Simulation summary

crystal; space group; system; theory; d_NN(Ga–Te) at q = 0 [Å]; magnitude of the Ga displacement from its lattice site for defect charge 0 [Å]; d_NN(Ga–Te) at q = -1 [Å]; magnitude of the Ga displacement from its lattice site for defect charge -1 [Å]
CdMg3Te4; P-43m, no. 215; Ga at the Mg position, ordered alloy; DD-RSH-CAM; 2.82; 0.01; 2.88; 2.00